Simulation summary

Crystal & Symmetry & Case & Method & Remark & Result \\
\hline
Pb₆S₅ & C2/m & biaxially strained by -1% in the (001) plane & r2SCAN meta-GGA & - & calculated band gap E_g 0.00 eV \\
NbCuZn2 & P4/mmm & - & HSE06 hybrid DFT & - & electronic density of states near the Fermi level (within about 0.2 eV) 0.292 states/eV per atom; average electron speed at the Fermi level 7.548 10⁵ m/s; modulus of rigidity (Hill average) 64.47 GPa; E_Hill 165.8 GPa; single-crystal elastic constant C11 223.6 GPa; single-crystal elastic constant C12 78.17 GPa \\
MnPtF₆ & R3̄ & - & HISS & - & calculated band gap E_g 4.96 eV \\
MgZrAuPd & F4̄3m & - & DFT (PBEsol) & - & ΔH_f -0.65 eV per atom \\
VPtS₂Se₂ & P3m1 & - & rVV10 & - & single-crystal elastic constant C13 32.39 GPa; single-crystal elastic constant C33 35.78 GPa; single-crystal elastic constant C44 16.59 GPa; maximum atom-resolved spin moment 1.241 μ_B; ν (Hill average) 0.312 \\
PtCu₂In & P4/mmm & - & r2SCAN meta-GGA & - & (ρλ)_ab 8.910 10⁻¹⁶ Ω m²; ρ_0 × λ (∥ c) 10.23 10⁻¹⁶ Ω m² \\
orthorhombic perovskite BiInO₃ & Pna2₁ & biaxially strained by +2.4% in the (001) plane & r2SCAN meta-GGA & - & calculated E_g^dir 3.374 eV \\
CuGaZn & P4/nmm & - & PET-MAD-S 1.6 (machine-learned potential) & without LO-TO splitting & highest optical phonon frequency at Γ 216 cm^-1 \\